Computed values

compound	space group	case	theory	remark	average phonon-defect scattering rate at 2 THz due to force-constant changes only [ns⁻¹]	average phonon-defect scattering rate at 3 THz due to force-constant changes only [ns⁻¹]	average phonon-defect scattering rate at 4 THz due to force-constant changes only [ns⁻¹]	average phonon-defect scattering rate at 6 THz due to force-constant changes only [ns⁻¹]	average phonon-defect scattering rate at 8 THz due to force-constant changes only [ns⁻¹]	average phonon-defect scattering rate at 12 THz due to force-constant changes only [ns⁻¹]
4H-SiC	P63mc	Gd on Si's site, 4H polytype, quasi-cubic (k) Si site, charge -1, no free-carrier scattering, 1e20 defects/cm³	r2SCAN + T-matrix and Boltzmann transport	this method missed its lab check on dopants that give free carriers; the defect's scattering is probably a little low	0.61	3.8	21	350	130	54